Within r2SCAN, C3 P1 Zr4(112̄0) surface (R3̄m) (8.4 Å film) is found to have an E_surf of 2.8 J/m².
Within MS-PBEl, Li substituting for Zn in UNi4Zn (F-43m) (1 in 4) (remark: doubtful: it includes the strain energy of another functional's geometry) is found to have a substitutional energy of 0.4 eV.
Within PBEsol, I_S (6-fold site) in Nb6 S8 Sn1 (P3̄) (1 in 16) is found to have a substitutional energy of 3.5 eV.
Within r2SCAN+SOC, MoSi2-type Au₂Al(100) surface (I4/mmm) (6.7 Å film) is found to have a density of states N(E) averaged over approximately EF ± 0.2 eV of 0.366 states/eV per atom.
Pb2CN2Cl2 (C2/m) was studied in PET-OMAD-S (machine-learned potential), where its E_f equals -0.5 eV/atom.
Ga1 P1(0001) surface (R3̄m) (6.4 Å film) was studied in r2SCAN, where its E_surf equals 0.9 J/m². In experiments on Ga1 P1 (zinc-blende, F-43m), the surface energy is 1.9 J/m² ((110) face).
Within PBEsol, O substituting for N (site 1 of 6) in In5Al3N8 (Pm) (1 in 16) is found to have a substitutional energy of -2.1 eV.
Within r2SCAN, neutral V_Br in Br4 Pd1 Tl2 (P4/mmm) (28-atom cell) is found to have a net spin magnetic moment per cell of 1 μB and a highest spin magnetic moment among all atomic sites of 0.631 μB.
Within r2SCAN+rVV10, Mg7AgSi4 (P-1) (close pair) is found to have a density of states N(E) averaged over approximately EF ± 0.4 eV of 0.250 states/eV per atom.
O6 Sn1 Sr4 (R3̄c) was studied in r2SCAN, where its calculated maximum bandgap in the neighbourhood of the Fermi energy equals 3.737 eV and its calculated E_gap (HOMO-LUMO) equals 3.737 eV.
Within PBEsol, Sn_Al (site 4 of 4) in Al2 As2 In1 P1 (P3m1) (1 in 16) (remark: doubtful: the moment doesn't fit the electron count, so bands are partly filled on this k-mesh) is found to have a net spin magnetic moment per cell of 0.556 μB and a highest spin magnetic moment among all atomic sites of 0.072 μB.
K4LiAg3Ti2S8 (P1) was studied in r2SCAN, where its E_f equals -1.2 eV/atom.